Simulation summary

With LAK on r2SCAN geometries, we obtain for interstitial H (charge 0; as H on metal; nearest metals Zn at 2.0 Å, Ga at 2.3 Å, Ga at 2.5 Å, Zn at 2.6 Å and Zn at 2.7 Å) in am-InGaZnO$_{4}$ (remark: not checked against measurements; a learned potential made the glass; the structure isn't a minimum in HSE06; this form is never the stable one in HSE06) an overall ESR hyperfine broadening from In, Ga and H nuclei (standard deviation σ) of 20.7 mT, an rms EPR linewidth ΔB$_{rms}$ (whole pattern, In, Ga and H hyperfine structure, top-contributing nucleus left out) of 4.4 mT and an unpaired-spin participation ratio relative to the cell size (about 170 atoms) of 0.027.